Calculated properties

We ran DFT-r2SCAN on an O atom (bonded to 3 In and 1 Zn; 3.62 Å from the defect) at interstitial H (charge -1; as a hydroxyl; nearest metals Ga at 2.5 Å, Zn at 2.5 Å, In at 2.6 Å, In at 2.6 Å and Zn at 3.3 Å) in amorphous InGaZnO4 (cooled at 3 K/ps) (remark: such values missed their lab check; a learned potential made the glass; it may ionize in a larger cell; metals trap two of the electrons, and in HSE06 such forms are almost never as stable as charge +1) and found that its quadrupole coupling C_Q of ¹⁷O is -2.34 MHz and its field-gradient asymmetry η is 0.57.